First-principles data

| Compound | Symmetry | Method | ΔE_f [eV per atom] |
|---|---|---|---|
| La2CoTi3O10 | I-4m2 | r2SCAN+U | -3.3 |